DFT results

According to HSE06 on r2SCAN geometries, a Ga atom (bonded to 4 O; 3.30 Å from the defect) at an O vacancy (charge +2; the missing O was bonded to 2 In and 1 Ga; nearest metals Ga at 2.1 Å, In at 2.5 Å, In at 2.5 Å, Ga at 2.6 Å and Ga at 3.3 Å) in amorphous InGaZnO4 (remark: such values missed their lab check; a learned potential made the glass) has a quadrupole coupling C_Q of ⁷¹Ga of -21.5 MHz.

According to r2SCAN meta-GGA, a Ga atom (bonded to 4 O; 3.98 Å from the defect) at interstitial H (charge -1; as H on metal; nearest metals Ga at 1.6 Å, Ga at 2.2 Å, Ga at 2.5 Å, Ga at 2.6 Å and Ga at 3.2 Å) in amorphous Ga2O3 (remark: such values missed their lab check; a learned potential made the glass; usually not the lowest form at this charge; includes a lasting rearrangement of the glass) has a quadrupole coupling C_Q of ⁷¹Ga of 26.1 MHz and a field-gradient asymmetry η of 0.87.